Calculated properties

Within PET-OMat-S (machine-learned potential), ordered AlAs0.875Sb0.125 (Pm, no. 6) (biaxially strained by +2% in the (001) plane) is found to have a ΔE vs. the undeformed cell of 7.144 meV per atom and a mean biaxial stress (tension positive) of 2.288 GPa. Within SevenNet-0 (machine-learned potential), CdZnGa4O8 (C2/m) (+0.5% biaxial strain in the (001) plane) is found to have a ΔE vs. the undeformed cell of 0.513 meV per atom and a mean biaxial stress (tension positive) of 1.445 GPa. Within SevenNet-l3i5+D3(BJ) (machine-learned potential), ZB indium monophosphide (biaxially strained by +1.2% in the (001) plane) is found to have a ΔE vs. the undeformed cell of 2.689 meV per atom and a mean biaxial stress (tension positive) of 1.391 GPa. zincblende aluminium arsenide (F-43m, no. 216) ((111)-plane biaxial strain: +2%, cell clamped out of plane) was studied in PET-MAD-S 1.6 (machine-learned potential), where its ΔE vs. the undeformed cell equals 9.577 meV per atom and its mean biaxial stress (tension positive) equals 3.187 GPa. Within MEAM (force field), MnFe2 (C2/m, no. 12) ((001)-plane biaxial strain: +1.5%, cell clamped out of plane) is found to have a ΔE vs. the undeformed cell of 5.112 meV per atom and a mean biaxial stress (tension positive) of 4.384 GPa. Within r²SCAN+rVV10, ReNCl4 (I4) (+2.4% uniaxial strain along [001]) is found to have a ΔE vs. the undeformed cell of 1.807 meV per atom and a uniaxial stress (+ tensile, − compressive) of 1.059 GPa. Al2PBi (P3m1, no. 156) (biaxially strained by +0.8% in the (11-20) plane) was studied in SevenNet-0 (machine-learned potential), where its ΔE vs. the undeformed cell equals 0.831 meV per atom and its mean biaxial stress (tension positive) equals 0.643 GPa. Within PBEsol+D3, ordered Mg0.5Zn0.5O (I4_1/amd, no. 141) (+1% [100] uniaxial strain, lateral dimensions fixed) is found to have a ΔE vs. the undeformed cell of 0.947 meV per atom and a uniaxial stress (+ tensile, − compressive) of 3.031 GPa. Ag2PdO2 (Immm, no. 71) (sheared by +0.75% between the [010] and [001] axes) was studied in AM05, where its ΔE vs. the undeformed cell equals -0.016 meV per atom and its shear stress equals -0.022 GPa. Within PET-OMat-S (machine-learned potential), beta-iron tetraphosphide (C2/c, no. 15) (biaxially strained by -1.5% in the (001) plane) is found to have a ΔE vs. the undeformed cell of 7.309 meV per atom and a mean biaxial stress (tension positive) of -5.504 GPa. Sc5In2N7 (R-3m) (+1.5% biaxial strain in the (0001) plane) was studied in PET-OMat-S (machine-learned potential), where its ΔE vs. the undeformed cell equals 6.842 meV per atom and its mean biaxial stress (tension positive) equals 5.988 GPa. silicon(IV) oxide (P6_222, no. 180) (under uniaxial strain of +1% in the [0001] direction) was studied in Tersoff (force field), where its ΔE vs. the undeformed cell equals 0.330 meV per atom and its uniaxial stress (+ tensile, − compressive) equals 0.737 GPa. Within EAM (force field), AlCu (R-3m, no. 166) (+1.5% [0001] uniaxial strain, lateral dimensions fixed) is found to have a ΔE vs. the undeformed cell of 2.115 meV per atom and a uniaxial stress (+ tensile, − compressive) of 3.438 GPa. Within PET-OMat-S (machine-learned potential), W2MoO9 (Cmmm, no. 65) (biaxially strained by +1.5% in the (001) plane) is found to have a ΔE vs. the undeformed cell of 9.028 meV per atom and a mean biaxial stress (tension positive) of 6.047 GPa. Al2NP (R3m, no. 160) (biaxially strained by +3% in the (0001) plane) was studied in rVV10, where its ΔE vs. the undeformed cell equals 18.63 meV per atom and its mean biaxial stress (tension positive) equals 6.106 GPa. ordered Cd0.5Zn0.5Te (P3m1, no. 156) ((0001)-plane biaxial strain: -2.4%, cell clamped out of plane) was studied in PET-OMat-S (machine-learned potential), where its ΔE vs. the undeformed cell equals 11.16 meV per atom and its mean biaxial stress (tension positive) equals -2.384 GPa. Within WC, hexagonal zinc monosulfide (biaxially strained by -1.6% in the (0001) plane) is found to have a ΔE vs. the undeformed cell of 4.418 meV per atom and a mean biaxial stress (tension positive) of -2.461 GPa. CuIn2GeO6 (P-6m2, no. 187) ((11-20)-plane biaxial strain: +3%, cell clamped out of plane) was studied in CHGNet 0.3.0 (machine-learned potential), where its ΔE vs. the undeformed cell equals 16.12 meV per atom and its mean biaxial stress (tension positive) equals 6.476 GPa. Within MACE-MPA-0 (machine-learned potential), ordered CdS0.5Se0.5 (P-4m2, no. 115) (sheared by +1.2% between the [100] and [001] axes) is found to have a ΔE vs. the undeformed cell of 0.262 meV per atom and a shear stress of 0.249 GPa. K3TeF (Pm-3m, no. 221) (biaxially strained by +1.2% in the (001) plane) was studied in PBE+D3 (remark: doubtful), where its ΔE vs. the undeformed cell equals 1.230 meV per atom and its mean biaxial stress (tension positive) equals 0.550 GPa. SnSSe (P3m1, no. 156) (under uniaxial strain of +1.2% in the [1-100] direction) was studied in PET-MAD-S 1.6+D3(BJ) (machine-learned potential), where its ΔE vs. the undeformed cell equals 1.126 meV per atom and its uniaxial stress (+ tensile, − compressive) equals 1.196 GPa. SrBaRhO4 (I4mm, no. 107) (biaxially strained by +1.2% in the (001) plane) was studied in PET-OMat-S (machine-learned potential), where its ΔE vs. the undeformed cell equals 2.663 meV per atom and its mean biaxial stress (tension positive) equals 2.284 GPa. Within MACE-MPA-0 (machine-learned potential), cupric tungstate (P-1, no. 2) (+1% [010] uniaxial strain, lateral dimensions fixed) is found to have a ΔE vs. the undeformed cell of 0.809 meV per atom and a uniaxial stress (+ tensile, − compressive) of 2.170 GPa. Within MACE-MPA-0 (machine-learned potential), ordered FeGe0.25Si0.75 (R3, no. 146) (biaxially strained by +1% in the (0001) plane) is found to have a ΔE vs. the undeformed cell of 2.582 meV per atom and a mean biaxial stress (tension positive) of 3.592 GPa.